First-principles data

Compound & Case & Functional & Br-Br distance at the transition state (a bond that the reaction breaks) [Å] & Lower bound on the transition state's imaginary frequency [cm-1] \\
\hline
Ge(110) with one H on each top Ge atom & etch step Br2(g) → Br (on a further H) + Br (on the site's own Ge and its neighbour Ge), with the surface's Ge-Ge (the named bond) and Ge-Ge and Ge-H parted, which frees HBr (the first reaction of Br2 near the Ge-Ge back bond of (*Ge)(*GeH)GeBr2; once the site has reacted with 1 HBr), simulation cell with a 1.36 nm² cross-section parallel to the surface & r2SCAN+rVV10 & 2.44 & 64 \\